DFT results

## thallium manganese telluride Tl$_2$MnTe$_2$ in #72
r2SCAN+rVV10 results
E above hull: 15 meV per atom
E$_{coh}$: 3.06 eV atom⁻¹
density: 7.19 g/cm^3
E$_{form}$ (SOC): -0.369 eV atom⁻¹

## CaCr2As2 in I4/mmm
r2SCAN+SOC results
magnetocrystalline anisotropy constant: 0.70 MJ/m³
magnetocrystalline energy: 0.21 meV per magnetic atom